{"formula": "Ag2AsOF5", "sg": "No. 44", "case": "under biaxial strain of +2% in the (001) plane", "xc": "DFT-r2SCAN", "median optical transition energy [eV]": 10.56, "elastic strain energy [meV/atom]": 2.450, "average in-plane normal stress (+ tensile, − compressive) [GPa]": 1.470}
{"formula": "HgMg4S5", "sg": "I-4", "xc": "vdW-DF2", "median optical transition energy [eV]": 6.348}
{"formula": "calcite-type AlBO3", "sg": "R-3c", "xc": "DFT-r2SCAN", "median optical transition energy [eV]": 14.77}
{"formula": "Cs5AuO2Te", "sg": "No. 123", "case": "+1.5% axial strain along [001] at fixed cross-section", "xc": "DFT-r2SCAN", "median optical transition energy [eV]": 6.029, "elastic strain energy [meV/atom]": 0.967, "uniaxial tensile stress (negative in compression) [GPa]": 0.579}